Calculated properties

formula & space group & theory & ΔE_f [eV/atom] \\
\hline
FrPd2F5 & Imma & r2SCAN & -1.86 \\
NiGaCm₃S₇ & P6₃ & r2SCAN & -1.69 \\
Ta₂FeZn₂O₈ & C2/c & r2SCAN+U & -2.50 \\
Cu₅Pd₁₂Sr₂ & R-3m & r2SCAN & -0.26 \\
NpNiCsSe₃ & P2₁/m & r2SCAN+rVV10 & -1.30 \\
Sc2NiAg & Fm-3m & r2SCAN & -0.31 \\
NbS & I4₁md & r2SCAN & -1.08 \\
Y3Mg3Ag2Au & P-62m & r2SCAN & -0.43 \\
Ir₂VTiCa & I-4m2 & r2SCAN & -0.64 \\
Cu₂PdZr₂ & P4/mbm & r2SCAN & -0.32 \\
Na₂KCsI₄ & P2/m & r2SCAN+rVV10 & -1.57 \\
Sc₂Sr₂O₅ & P4/mmm & r2SCAN & -3.41 \\
Pd5CdAl4 & P4/mmm & r2SCAN & -0.83 \\
SnPbRb₂Br₆ & P2₁/c & r2SCAN+rVV10 & -1.38 \\
AuAgLa₂ & Pmc2₁ & r2SCAN & -0.59 \\
PbPtP₂O₈ & C2/m & r2SCAN & -1.80 \\